KNi4O5F in Cmmm
functional: PBE+U
volume: 11.6 Å³ per atom